First-principles data

At the PBEsol (partly with r2SCAN force constants) + T-matrix and Boltzmann transport level, As on Zn's site in zinc-blende ZnSe in F-43m (charge +1, no free-carrier scattering, 1e20 defects/cm³) (remark: the same calculation in r2SCAN missed its lab check on dopants that give free carriers; from a small supercell, whose images affect the defect strongly) shows a mean phonon-defect scattering rate from the mass change alone (0.5 THz) of 0.00044 ns⁻¹, a mean phonon-defect scattering rate from the mass change alone (1 THz) of 0.011 ns⁻¹, a mean phonon-defect scattering rate from the mass change alone (1.5 THz) of 0.16 ns⁻¹, a mean phonon-defect scattering rate from the mass change alone (2 THz) of 0.97 ns⁻¹ and a mean phonon-defect scattering rate from the mass change alone (3 THz) of 0.57 ns⁻¹.